Simulation summary

PBEsol run on LiKTe (P6̄m2) finished: ρ_calc = 3.099 g/cm3, average nearest-neighbor distance = 3.014 angstrom, lattice parameter along the a axis = 4.667 angstrom, cell length c = 4.932 angstrom, average of the 3 shortest interatomic distances from the Te site = 2.694 angstrom
GAM run on ZnCdCs₂F₆ (Fm3̄m) finished: GH = 27.58 GPa, aggregate Young's modulus Y (VRH) = 71.61 GPa, second-order elastic constant C11 = 91.14 GPa, second-order elastic constant C12 = 43.10 GPa, second-order elastic constant C44 = 30.25 GPa, frequency of the highest optical mode at Γ in the computed cell = 415.3 cm^-1
PBEsol run on CuAu-ordered InGaP2 (P-4m2), 1 + 1 superlattice (remark: doubtful) finished: average lattice thermal conductivity at 300 K = 53.79 W/m-K, κl,avg (300 K, no isotope scattering) = 55.73 W/m-K
LDA run on 1T-ZrTe₂, uniaxial strain ∥ [112̄0]: +3% finished: V/N = 29 Å³ per atom